{"formula": "Pb6WO12B2", "sg": "#63", "xc": "r2SCAN+SOC", "valence spin splitting [meV]": 0.00, "valence spin splitting coefficient α [eV Å]": 0.00, "conduction spin splitting [meV]": 0.00, "conduction spin splitting coefficient α [eV Å]": 0.00}
{"formula": "Np3Rb2CsO12", "sg": "#166", "xc": "r2SCAN+SOC", "valence spin splitting [meV]": 0.00, "valence spin splitting coefficient α [eV Å]": 0.00, "conduction spin splitting [meV]": 0.00, "conduction spin splitting coefficient α [eV Å]": 0.00}
{"formula": "Rb4HfO4", "sg": "P-1", "xc": "r2SCAN+SOC", "valence spin splitting [meV]": 0.00, "valence spin splitting coefficient α [eV Å]": 0.00, "conduction spin splitting [meV]": 0.00, "conduction spin splitting coefficient α [eV Å]": 0.00}
{"formula": "NaAlSi3O8", "sg": "P-1", "xc": "r2SCAN+SOC", "valence spin splitting [meV]": 0.00, "valence spin splitting coefficient α [eV Å]": 0.00, "conduction spin splitting [meV]": 0.00, "conduction spin splitting coefficient α [eV Å]": 0.00}
{"formula": "BaInBF6", "sg": "#1", "xc": "r2SCAN+SOC", "valence spin splitting [meV]": 0.00, "conduction spin splitting [meV]": 0.00, "conduction spin splitting coefficient α [eV Å]": 0.07}
{"formula": "Na8GeO6", "sg": "#185", "xc": "r2SCAN+SOC", "valence spin splitting [meV]": 0.00, "conduction spin splitting [meV]": 0.00}
{"formula": "ordered Mg0.5Hg0.5S", "sg": "#166", "xc": "r2SCAN+SOC", "valence spin splitting [meV]": 0.00, "valence spin splitting coefficient α [eV Å]": 0.00, "conduction spin splitting [meV]": 0.00, "conduction spin splitting coefficient α [eV Å]": 0.00}
{"formula": "BiSr2I", "sg": "#166", "xc": "r2SCAN+SOC", "valence spin splitting [meV]": 0.00, "valence spin splitting coefficient α [eV Å]": 0.00, "conduction spin splitting [meV]": 0.00, "conduction spin splitting coefficient α [eV Å]": 0.00}